Calculated properties

| Crystal | Method | Cleaved Cl-Cl bond distance in the product [Å] | MBO(Cl···Cl) in the product, broken bond | Ir-Cl distance in the product (new bond) [Å] | Mayer bond order (MBO) of the newly formed Ir–Cl bond in the product | q_Hirshfeld(Ir) in the product [e] |
|---|---|---|---|---|---|---|
| gas-phase oxidative addition Ir(MeCp) + Cl2 → Ir(MeCp)Cl2 | ωB97X-D3(BJ) | 3.22 | 0.00 | 2.28 | 0.90 | 0.23 |